Q: What does ωB97M-V//r²SCAN+rVV10 give for the reaction C4H11O3Si* + H2 → Si(nBu)(OH)3 + H* at a full inhibitor layer of butyltrihydroxysilane (bound by Si(nBu)(OH)3 + NH2* → SiC4H11O3* + NH3; 3.4 per nm²) on NH2/NH-terminated amorphous Si3N4 (4.3 NH2/nm², 4.3 NH/nm²) (slab cell with a surface area of 1.16 nm²) (remark: r2SCAN+rVV10 missed its lab check on layers' densities and losses; its edge-sharing tetrahedra may be unusually reactive; one patch of a glass that a learned potential made; the slab has a lower form)?
A: The activation barrier from the adsorbed state is 3.02 eV, the ETS − E(separated reactants) is 2.95 eV, the reaction energy to the adsorbed products, relative to the separated reactants is 1.22 eV, the reaction energy from the separated reactants to the separated products is 2.47 eV and the by-product desorption energy is 1.25 eV.

Task: estimate the rev-vdW-DF2//r²SCAN+rVV10 result for the reaction Cl* + Hf(OtBu)4 → OtBu* + HfCl(OtBu)3 (Hf(OtBu)4 = tetrakis(tert-butoxo)hafnium) on chlorinated monoclinic HfO2(-111), with 2.3 terminal Cl and 6.9 bridging Cl per nm² (1.31 nm² cell) (remark: r2SCAN+rVV10 missed its lab check on barriers; a higher saddle may lie on the way; crowded by its periodic images; includes the strain of a crowded layer).
Answer: activation barrier from the adsorbed state 2.20 eV and ETS − E(separated reactants) 1.33 eV

Task: estimate the rev-vdW-DF2//r²SCAN+rVV10 result for the reaction F* + Hf(NEtMe)4 → NEtMe* + HfF(NEtMe)3 (Hf(NEtMe)4 = tetrakis(ethylmethylamido)hafnium) on TiN(111), with a full layer of F in the places of the next N (0.93 nm² cell) (remark: r2SCAN+rVV10 missed its lab check on barriers; a higher saddle may lie on the way; a structure isn't fully relaxed; crowded by its periodic images).
Answer: activation barrier from the adsorbed state 2.14 eV and ETS − E(separated reactants) 1.31 eV

Q: What does ωB97M-V//r²SCAN+rVV10 give for the reaction Ru(EtCp)* + H2 → RuH(EtCp)* + H* (with that H on an atom that held the fragment) on methylated amorphous SiO2 (a model of SiOCH), with 2.8 Si-CH3 and 1.4 OH per nm², carrying the product of O-H* + Ru(EtCp)(NC4H4) → O-Ru(EtCp)* + pyrrole (slab cell with a surface area of 1.45 nm²) (remark: not checked against measurements; one patch of a glass that a learned potential made; the reference surface relaxed to a lower form; the slab may have a lower form)?
A: The activation barrier from the adsorbed state is 1.12 eV, the ETS − E(separated reactants) is 0.53 eV and the reaction energy to the adsorbed products, relative to the separated reactants is 0.33 eV.

Task: estimate the RPBE//r²SCAN+rVV10 result for the reaction Ru(EtCp)2 → C14H17Ru* + H* (by C-H scission; Ru(EtCp)2 = bis(ethylcyclopentadienyl)ruthenium) on clean TiC(100) surface (slab cell with a surface area of 1.21 nm²) (remark: r2SCAN+rVV10 missed its lab check on barriers; crowded by its periodic images).
Answer: activation barrier from the adsorbed state 1.50 eV and ETS − E(separated reactants) 2.01 eV

Task: estimate the rev-vdW-DF2//r²SCAN+rVV10 result for the reaction Ru(EtCp)* + H2 → RuH(EtCp)* + H* (with that H on an atom that held the fragment) on hydroxylated monoclinic ZrO2(-111), with 4.5 bridging OH per nm², carrying the product of O-H* + Ru(EtCp)(dmpd) → O-Ru(EtCp)* + Hdmpd (slab cell with a surface area of 1.33 nm²) (remark: not checked against measurements; a barrierless path may exist; includes a rearrangement of the surface; the adsorbed and transition states count from slightly different forms of the surface; the reference surface relaxed to a lower form; the surface rearranged as it relaxed).
Answer: activation barrier from the adsorbed state 0.36 eV

Task: estimate the RPBE//r²SCAN+rVV10 result for the reaction C6H5* + H2O → C6H6 + OH* at a full inhibitor layer of C6H6 (bound by C6H6 → C6H5* + ½ H2; 2.7 per nm²) on clean W(110) (slab cell with a surface area of 1.48 nm²) (remark: r2SCAN+rVV10 missed its lab check on layers' densities and losses; includes a rearrangement of the surface).
Answer: activation barrier from the adsorbed state 0.14 eV

Q: What does optB88-vdW//r²SCAN+rVV10 give for the reaction C3H9Si* → CH3* + C2H6Si* at a full inhibitor layer of (dimethylamino)trimethylsilane (bound by SiMe3(NMe2) → SiC3H9* + C2H6N*; 1.1 per nm²) on Ru(0001) + (2×2)-O_hcp at θ = 1/4 (slab cell with a surface area of 1.76 nm²) (remark: r2SCAN+rVV10 missed its lab check on layers' densities and losses)?
A: The activation energy (E_act) is 1.17 eV.

Task: estimate the HSE06-D3(BJ)//r²SCAN+rVV10 result for the reaction Si-H* + Hf(NEtMe)4 → Si-Hf(NEtMe)3* + HNEtMe (Hf(NEtMe)4 = tetrakis(ethylmethylamido)hafnium) on Si(100)(2×1) saturated with one OH/H pair per dimer (all OH on one side of the row) (slab cell with a surface area of 1.18 nm²) (remark: r2SCAN+rVV10 missed its lab check on barriers; crowded by its periodic images).
Answer: activation barrier from the adsorbed state 0.95 eV and ETS − E(separated reactants) -0.34 eV

Q: What does rev-vdW-DF2//r²SCAN+rVV10 give for the reaction Ge-H* + GeCl4 → Ge-Cl* + GeHCl3 on Si0.5Ge0.5(100)-(2×1) with the dangling bond of each dimer atom saturated by one H (slab cell with a surface area of 1.22 nm²) (remark: r2SCAN+rVV10 missed its lab check on barriers; a lower path may exist; one random arrangement of the alloy)?
A: The activation barrier from the adsorbed state is 0.97 eV and the ETS − E(separated reactants) is 0.65 eV.

Q: What does rev-vdW-DF2//r²SCAN+rVV10 give for the reaction HfCp2Me2 → Hf(C5H5)2Me* + Me* (HfCp2Me2 = bis(cyclopentadienyl)dimethylhafnium) on clean Co(0001) (slab cell with a surface area of 0.84 nm²) (remark: r2SCAN+rVV10 missed its lab check on barriers; an approximate top, which may be no true saddle; crowded by its periodic images)?
A: The activation barrier from the adsorbed state is 0.23 eV and the ETS − E(separated reactants) is -0.79 eV.

Task: estimate the optB88-vdW//r²SCAN+rVV10 result for the reaction Ru(C5H5)* + H2 → RuH(C5H5)* + H* (with that H on an atom that held the fragment) on amorphous Al2O3 (7.2 OH nm⁻²) after the ligand exchange O-H* + RuCp2 → O-Ru(C5H5)* + CpH (slab cell with a surface area of 1.11 nm²) (remark: not checked against measurements; a bond of the adsorbed molecule is much longer than in the gas; one patch of a glass that a learned potential made; the slab has a lower form).
Answer: activation barrier from the adsorbed state 1.03 eV

Task: estimate the optB88-vdW//r²SCAN+rVV10 result for the reaction C2H5O* + H2 → EtOH + H* at a full inhibitor layer of ethanol (bound by EtOH + OH* → C2H5O* + H2O; 3.4 per nm²) on amorphous MoO3 with 4.1 OH per nm² (a model of molybdenum's native oxide) (1.46 nm² cell) (remark: r2SCAN+rVV10 missed its lab check on layers' densities and losses; one patch of a glass that a learned potential made).
Answer: activation barrier from the adsorbed state 1.62 eV, ETS − E(separated reactants) 1.45 eV, reaction energy to the adsorbed products, relative to the separated reactants 1.41 eV, reaction energy from the separated reactants to the separated products 1.85 eV and by-product desorption energy 0.44 eV

Q: What does rev-vdW-DF2//r²SCAN+rVV10 give for the reaction C2H5S* → C2H5* + S* at a full inhibitor layer of diethyl disulfide (bound by Et2S2 → 2 C2H5S*; 2.7 per nm²) on clean Cu(111) (slab cell with a surface area of 1.48 nm²) (remark: r2SCAN+rVV10 missed its lab check on layers' densities and losses)?
A: The activation energy (E_act) is 1.14 eV.